| Formula | Space group | Case | Functional | Remark | max. atomic spin moment m_s [Bohr magnetons] |
|---|---|---|---|---|---|
| vanadium niobium oxide VNbO4 | C2/c | - | LAK | - | 1.770 |
| uranium gold phosphide UAuP2 | I4/mmm | - | DFT (r2SCAN) | doubtful | 1.475 |
| Cd2V3O8 | C2/m | - | DFT (r2SCAN) | - | 1.019 |
| HfVS3Te | P3m1 | (0001) in-plane biaxial strain of +1.5% | hybrid DFT (HSE06) | doubtful: the k-mesh, or the interpolation on it, may be too coarse | 1.748 |